DFT results

Formula, Symmetry, System, Method, Result
Ta4Mo, R-3m, +1.5% uniaxial strain along [11-20], SevenNet-l3i5 (machine-learned potential), cell volume per atom 18 Å3/atom
TaMoRhPt, #47, -, PET-OMat-S (machine-learned potential), K0 242 GPa